Simulation summary

Formula, Space group, Case, Functional, Remark, Result
MgO, -, "nearest-neighbor N_O–Ga_Mg pair, charge +1, spin 1/2, about C2v symmetry, nucleus: O with 1 Ga at 2.06 Å and 5 Mg at 2.11 to 2.18 Å, 2.88 Å from the atom with the most spin, mean of 4 alike", DD-PBE0 on HSE06 geometries, -, ¹⁷O Fermi contact term -0.55 MHz; anisotropic part b of the ¹⁷O hyperfine interaction (A∥ = a_iso + 2b) -1.96 MHz; nuclear quadrupole coupling constant of ¹⁷O -2.26 MHz; spin density integrated over the atom's Voronoi cell 0.008 electrons
monoclinic ZrO₂, -, "Ni_Zr center, charge 0, spin 1, about C1 symmetry, nucleus: O with 1 Ni at 2.18 Å and 2 Zr at 2.25 to 2.28 Å, 2.18 Å from the atom with the most spin", DD-PBE0 on HSE06 geometries, "a lower, rearranged state exists", ¹⁷O Fermi contact term -44.0 MHz; anisotropic part b of the ¹⁷O hyperfine interaction (A∥ = a_iso + 2b) -62.6 MHz; nuclear quadrupole coupling constant of ¹⁷O -14.8 MHz; spin density integrated over the atom's Voronoi cell 0.951 electrons
α-quartz GeO2, P3121, "Y on Ge's site, charge +1, spin 1, about C1 symmetry, nucleus: O with 1 Ge at 1.71 Å and 1 Y at 2.07 Å, 2.78 Å from the atom with the most spin", HSE06, "a lower, rearranged state exists; the ground state is unsure", ¹⁷O Fermi contact term -9.37 MHz; anisotropic part b of the ¹⁷O hyperfine interaction (A∥ = a_iso + 2b) -3.12 MHz; nuclear quadrupole coupling constant of ¹⁷O -5.80 MHz; η_EFG 0.23; spin density integrated over the atom's Voronoi cell 0.035 electrons; integrated s spin density inside the atomic PAW sphere 0.002 electrons
α-quartz SiO2, P3221, "Ge on Si's site next to Zr on Si's site, charge -1, spin 1/2, about C1 symmetry, nucleus: O with 1 Ge at 1.80 Å and 1 Zr at 1.92 Å, 1.8 Å from the atom with the most spin", PBEsol on HSE06 geometries, "a lower, rearranged state exists", ¹⁷O Fermi contact term -12.4 MHz; anisotropic part b of the ¹⁷O hyperfine interaction (A∥ = a_iso + 2b) -4.52 MHz; nuclear quadrupole coupling constant of ¹⁷O -3.44 MHz; spin density integrated over the atom's Voronoi cell 0.029 electrons
ordered Hf₀.₅Zr₀.₅O₂, No. 7, "nearest-neighbor Y_Zr–Al_Hf pair, polar orthorhombic phase, Hf and Zr in alternate (001) planes, charge -1, spin 1/2, about C1 symmetry, nucleus: O with 1 Al at 1.98 Å, 1 Hf at 2.05 Å and 1 Zr at 2.21 Å, 2.47 Å from the atom with the most spin", HSE06, this charge is never the stable one, ¹⁷O Fermi contact term -23.4 MHz; anisotropic part b of the ¹⁷O hyperfine interaction (A∥ = a_iso + 2b) -18.0 MHz; nuclear quadrupole coupling constant of ¹⁷O -1.45 MHz; η_EFG 0.41; spin density integrated over the atom's Voronoi cell 0.105 electrons; integrated s spin density inside the atomic PAW sphere 0.004 electrons
θ-Al2O3, C2/m, "F on O's site next to F on O's site, charge +1, spin 1/2, on the O site with 3 Al at a mean 1.83 Å and the O site with 3 Al at a mean 1.79 Å, about C1 symmetry, nucleus: O with 3 Al at 1.76 to 1.88 Å, 3.07 Å from the atom with the most spin", PBEsol on HSE06 geometries, this charge is never the stable one, ¹⁷O Fermi contact term -34.2 MHz; anisotropic part b of the ¹⁷O hyperfine interaction (A∥ = a_iso + 2b) -4.28 MHz; nuclear quadrupole coupling constant of ¹⁷O 2.80 MHz; spin density integrated over the atom's Voronoi cell 0.048 electrons
ferroelectric orthorhombic HfO₂, -, "nearest-neighbor Zr_Hf–C_O pair, charge -1, spin 1/2, on the O site with 4 Hf at a mean 2.18 Å, about C1 symmetry, nucleus: O with 3 Hf at 2.02 to 2.16 Å, 2.84 Å from the atom with the most spin", PBEsol on HSE06 geometries, this charge is never the stable one; the electron may be partly the host's own, ¹⁷O Fermi contact term -5.51 MHz; anisotropic part b of the ¹⁷O hyperfine interaction (A∥ = a_iso + 2b) -3.28 MHz; nuclear quadrupole coupling constant of ¹⁷O 1.44 MHz; spin density integrated over the atom's Voronoi cell 0.020 electrons
β-Ga₂O₃, No. 12, "nearest-neighbor Ge_Ga–C_O pair, charge 0, spin 1/2, on the Ga site with 4 O at a mean 1.84 Å and the O site with 3 Ga at a mean 1.87 Å, about C1 symmetry, nucleus: O with 1 Ge at 1.79 Å and 2 Ga at 1.98 to 2.03 Å, 2.97 Å from the atom with the most spin", HSE06, -, ¹⁷O Fermi contact term -8.06 MHz; anisotropic part b of the ¹⁷O hyperfine interaction (A∥ = a_iso + 2b) -3.30 MHz; spin density integrated over the atom's Voronoi cell 0.018 electrons; integrated s spin density inside the atomic PAW sphere 0.001 electrons; atomic p spin population ρp (PAW sphere) 0.014 electrons
4H-SiC, P63mc, "O on C's site next to Si on C's site, 4H polytype, charge +1, spin 1/2, on the hexagonal site of C and the quasi-cubic site of C, about Cs symmetry, nucleus: O with 3 Si at 1.78 to 1.81 Å, part of the defect, 2.7 Å from the atom with the most spin", HSE06, this charge is never the stable one, ¹⁷O Fermi contact term -139 MHz; anisotropic part b of the ¹⁷O hyperfine interaction (A∥ = a_iso + 2b) -8.62 MHz; nuclear quadrupole coupling constant of ¹⁷O 6.57 MHz; η_EFG 0.06; spin density integrated over the atom's Voronoi cell 0.103 electrons; integrated s spin density inside the atomic PAW sphere 0.014 electrons
rutile (TiO₂), -, "nearest-neighbor Mg_Ti–F_O pair, charge 0, spin 1/2, about C1 symmetry, nucleus: O with 3 Ti at 1.92 to 2.05 Å, 2.77 Å from the atom with the most spin, mean of 2 alike", PBEsol on HSE06 geometries, this charge is never the stable one, ¹⁷O Fermi contact term -2.33 MHz; anisotropic part b of the ¹⁷O hyperfine interaction (A∥ = a_iso + 2b) -5.04 MHz; nuclear quadrupole coupling constant of ¹⁷O 1.08 MHz; spin density integrated over the atom's Voronoi cell 0.031 electrons
tetragonal SrTiO₃, No. 140, "Ni_Ti center, charge -1, spin 1/2, about C1 symmetry, nucleus: O with 1 Ni at 1.91 Å, 1 Ti at 1.99 Å and 4 Sr at 2.62 to 2.80 Å, 1.91 Å from the atom with the most spin", DD-PBE0 on HSE06 geometries, some of the distortion may be the host's own, ¹⁷O Fermi contact term -12.2 MHz; anisotropic part b of the ¹⁷O hyperfine interaction (A∥ = a_iso + 2b) 1.94 MHz; nuclear quadrupole coupling constant of ¹⁷O -6.29 MHz; spin density integrated over the atom's Voronoi cell -0.020 electrons
rutile SnO₂, -, "nearest-neighbor Zn_Sn–Zn_Sn pair, charge -3, spin 1/2, about Cs symmetry, nucleus: O with 1 Sn at 2.10 Å and 2 Zn at 2.15 to 2.21 Å, with the most spin", DD-PBE0 on HSE06 geometries, -, ¹⁷O Fermi contact term -48.2 MHz; anisotropic part b of the ¹⁷O hyperfine interaction (A∥ = a_iso + 2b) -136 MHz; nuclear quadrupole coupling constant of ¹⁷O -14.7 MHz; spin density integrated over the atom's Voronoi cell 0.945 electrons